{"compound": "Al1 Au1 Fe2", "space_group": "I4/mmm", "method": "r2SCAN", "interband ε2 at 3 eV": 11, "interband ε2 at 5 eV": 8.7}
{"compound": "Ba4 Br3 Sb1", "space_group": "P2/c", "system": "Sb-121 Mossbauer data", "method": "r2SCAN+rVV10", "Sb IS vs. InSb [mm/s]": 1.08, "nuclear quadrupole coupling constant of antimony [mm/s]": 0.93, "antimony electric field gradient (Vzz) [×10²¹ V/m²]": -2.13, "antimony electric field gradient (EFG) asymmetry parameter": 0.61}
{"compound": "B1 Ti1 V2", "space_group": "Cmcm", "method": "r2SCAN", "remark": "metallic, and in good metals electrons carry most of the heat", "B/G ratio": 2.78, "longitudinal elastic wave velocity (vl) [km/s]": 7.24, "transverse elastic wave velocity vt [km/s]": 3.57, "mean sound speed [km/s]": 4.01, "TD [K]": 518, "κL,min [W/(m K)]": 1.5}
{"compound": "Ge1 Na1 O5 Ta1", "space_group": "C2/c", "method": "r2SCAN", "elastic constant C46 [GPa]": 15.2}